DFT results

We ran HSE06@PBE on MgZn5Te6 (Cm) and found that its computed electronic band gap is 2.0 eV. We ran WC on SrPd2As2 (I4/mmm) (at 4 GPa) and found that its computed electronic band gap is 0.0 eV. In the lab, SrPd2As2 (ThCr2Si2 type, collapsed tetragonal, I4/mmm) at ambient pressure shows a band gap of 0 eV (a metal, no gap). When orthorhombic SnGeS₂ (Pmn2₁) is calculated with HSEsol, the computed electronic band gap is 1.2 eV. We ran DFT-PBE on zinc-blende AlN and found that its computed electronic band gap is 3.3 eV. Measurements on it find a band gap of 5.34 eV (zinc blende, indirect). We ran HSE03 on monoclinic In₃GaSbAs₃ (Pm) ((001) in-plane biaxial strain of -2.25%, no out-of-plane cell relaxation) (remark: doubtful: the step to a band edge, which was taken from another method's bands, may not hold here) and found that its computed electronic band gap is 0.0 eV. When orthorhombic CuBiTeCl₂ (Cmcm) is calculated with DFT-HSE06, the computed electronic band gap is 2.1 eV. When tetragonal Pb₂SnTiO₆ (P4mm) is calculated with PBE0, the computed electronic band gap is 4.0 eV. We ran DFT-HSE06 on In4B3P7 (Cm) (remark: doubtful: the step to a band edge, which was taken from another method's bands, may not hold here) and found that its computed electronic band gap is 0.9 eV. We ran DFT-r2SCAN on monoclinic Ni₈GeSi₇ (Cm) and found that its computed electronic band gap is 0.0 eV. When Ti2CO2 (I-4m2) (at 12 GPa) is calculated with DFT-HSE06, the computed electronic band gap is 1.5 eV. We ran DFT-PBE on tetragonal Ta₂PbSiGe₄ (P4̄2m) (+1% (001) biaxial strain) and found that its computed electronic band gap is 0.0 eV. We ran HSE06@PBE on hexagonal InBN₂ (P6̄2m) and found that its computed electronic band gap is 2.2 eV. We ran DFT-HSE06 on wurtzite AlSb and found that its computed electronic band gap is 1.6 eV. As measured, AlSb (sphalerite, F-43m) has a band gap of 1.6 eV (298 K). We ran DFT-HSE06 on orthorhombic HfSnGe₂O₈ (Cmmm) and found that its computed electronic band gap is 3.6 eV. We ran GW (G0W0@PBEsol) on zinc-blende ZnSe (F4̄3m) and found that its computed electronic band gap is 2.1 eV. Measurements on ZnSe (F-43m) find a band gap of 2.58 eV (sphalerite, at Γ). We ran GW (G0W0@PBEsol) on rhombohedral PbSiS₃ (R3c) (ε_[0001] = -2%, uniaxial) and found that its computed electronic band gap is 2.3 eV. When orthorhombic PdNiGeSi (Pmn2₁) is calculated with DFT-PBEsol, the computed electronic band gap is 0.0 eV. When TaOSe (Pmn21) is calculated with DFT-PBE, the computed electronic band gap is 0.0 eV. We ran RPBE on cubic MgTe (Fm3̄m) (initial structure: P3221) and found that its computed electronic band gap is 0.5 eV. In experiments on MgTe (phase not stated), the band gap is 3.49 eV. When rhombohedral Si₅CGe₄ (R3m) (ε_[11̄00] = +1%, uniaxial) is calculated with rev-vdW-DF2, the computed electronic band gap is 0.0 eV. When tetragonal SnF₂ is calculated with HSE06@PBE, the computed electronic band gap is 4.0 eV. When monoclinic Ca₂WN₂ (C2/m) (+3% (100) biaxial strain) is calculated with DFT-r2SCAN, the computed electronic band gap is 0.0 eV. We ran DFT-PBE on trigonal CaCdAlSi₂ (P3m1) and found that its computed electronic band gap is 0.0 eV. We ran PBE+D3 on cubic Ca₃CdF₈ (Pm3̄m) and found that its computed electronic band gap is 5.0 eV. When orthorhombic BaCaAsI (Pmm2) is calculated with PBEsol+D3(BJ), the computed electronic band gap is 0.5 eV. We ran GW (G0W0@PBE) on cubic GaN and found that its computed electronic band gap is 2.3 eV. Experiment gives GaN (F-43m) a band gap of 3.24 eV (zincblende, 300 K, direct). When monoclinic Ga₅AlP₆ (Pm) is calculated with PBE+D3(BJ), the computed electronic band gap is 1.6 eV. We ran r2SCAN+D3(BJ) on cubic AlF₃ (Pm3̄m) (-2% (001) biaxial strain) and found that its computed electronic band gap is 8.8 eV. In experiments on unstrained AlF3 (R-3c), the band gap is 11.0 eV (approximate value). When trigonal InBP₂ (P3m1) (ε_[0001] = +1%, uniaxial) is calculated with DFT (LDA), the computed electronic band gap is 0.0 eV. When monoclinic Cd₆SeTe₅ (Cm) is calculated with DFT-r2SCAN, the computed electronic band gap is 1.1 eV. We ran PBE0 on orthorhombic Sn₂GeSiO₈ (Cmm2) and found that its computed electronic band gap is 4.1 eV. We ran r2SCAN+D4 on Al3B5N8 (P3m1) (at 1 GPa) and found that its computed electronic band gap is 0.0 eV.